Computed values

According to DFT-PBEsol, ordered Zr0.5Ti0.5Si0.5Ge0.5Te [#25] has a calculated bandgap energy of 0.0 eV.